Task: estimate the PBEsol (partly with r2SCAN force constants) + T-matrix and Boltzmann transport result for the Fe_Si defect in 4H-SiC (polytype 4H, site Si_h, defect charge q = 0, defect conc. 1E20/cm3, temp. 300 K, relaxation-time approx.) (remark: the same calculation in r2SCAN missed its lab check; from a small supercell, whose images affect the defect strongly).
Answer: cut-off frequency below which phonon modes account for 50% of the lattice heat conduction 3.4 THz and phonon MFP at 50% thermal conductivity accumulation 1000 nm